DFT results

beta-N4Si3, Vac_N–Si_N complex, charge -2, on the N site with 3 Si at 1.73 to 1.74 Å, atom: N with 3 Si at 1.66 to 1.82 Å, 2.8 Å from the defect | r2SCAN ΔSCF (remark: such values missed their lab check) | N 1s binding energy shift with respect to the corresponding site in the pristine bulk -2.09 eV | N 1s binding energy minus its site-averaged value in the defect-free lattice -1.99 eV | initial-state contribution to the N 1s core-level shift relative to the same site in the perfect crystal -1.82 eV | screening contribution to the N 1s binding-energy shift with respect to the corresponding site in the pristine crystal -0.27 eV
amorphous SiO2 with a surface OH density of 4.1 nm⁻², N atom (in C4H12NSi; bonded to 2 C and Si; accepting an H bond from O) of the adsorbed product of the step O-H* + SiH2(NEt2)2 → O-SiH2(NEt2)* + HNEt2, coverage 0.69 per nm² | HSE06 ΔSCF on r2SCAN+rVV10 geometries (remark: not checked against measurements; one small patch, and a learned potential made the glass; the surface is metastable, as it has a lower form; the product may have lower forms) | core-level N 1s binding-energy shift (relative to N bonded to 2 C and Si in gaseous SiH2(NEt2)2) 0.86 eV